DFT results

Task: estimate the r²SCAN result for Si-site Mo impurity at the basal 30° Shockley partial dislocation with C core in SiC (silicon carbide) (No. 186) (4H polytype, Burgers vector 1/3⟨1-100⟩, line along ⟨11-20⟩, glide plane (0001), core structure: glide set, with its core atoms paired along the line, one defect per 12.3 Å of line).
Answer: shortest bond length of Mo at the dislocation core in the 0 charge state 1.82 Å, Löwdin charge on Mo at the dislocation core in charge state 0 1.10 e, lowest-energy site to core center distance (q = 0) 1.3 Å and excess Voronoi volume, in the undecorated dislocation core, of the lowest-energy site for defect charge 0 1.2 %

Task: estimate the r²SCAN result for a single interstitial Mo atom in a-GeSe (for q = +3, averaged over cells with only the lowest-energy site of each counted) (remark: this method missed its lab check; a learned potential made the glass).
Answer: d_min(Mo–X), X = any neighbouring atom 2.56 Å